According to HSE06 hybrid DFT, a Lu(Hf)-S(O) pair in baddeleyite-type HfO₂ (charge 0, spin 1/2, on the O site with 3 Hf at a mean 2.08 Å, about C1 symmetry, nucleus: Hf with 6 O at 2.07 to 2.19 Å and 1 S at 2.46 Å, 2.46 Å from the atom with the most spin) (remark: this charge is never the stable one) has an atomic spin population (Voronoi partitioning) of -0.001 electrons, a l = 1 component of the spin population in the atom's PAW sphere of -0.001 electrons and a d-orbital spin population in the atom's PAW sphere of -0.002 electrons.
At the HSE06 hybrid DFT level, Sc on Si's site next to Ti on Si's site in 4H-SiC (P63mc) (4H polytype, charge 0, spin 1/2, on the quasi-cubic site of Si and the quasi-cubic site of Si, about C1 symmetry, nucleus: Sc with 4 C at 2.08 to 2.17 Å, part of the defect, 2.17 Å from the atom with the most spin) shows an atomic spin population (Voronoi partitioning) of 0.100 electrons, a s contribution to the site's PAW-sphere spin magnetisation of 0.006 electrons, a l = 1 component of the spin population in the atom's PAW sphere of 0.029 electrons and a d-orbital spin population in the atom's PAW sphere of 0.096 electrons.
At the HSE06 hybrid DFT level, a La(Hf)-La(Zr) pair in ordered Hf₀.₅Zr₀.₅O₂ (Pc, No. 7) (polar orthorhombic phase, Hf and Zr in alternate (001) planes, charge -1, spin 1/2, about C1 symmetry, nucleus: La with 8 O at 2.22 to 3.00 Å, part of the defect, 6.36 Å from the atom with the most spin) (remark: this charge is never the stable one; the defect's images may have set the spin's place) shows an atomic spin population (Voronoi partitioning) of 0.000 electrons.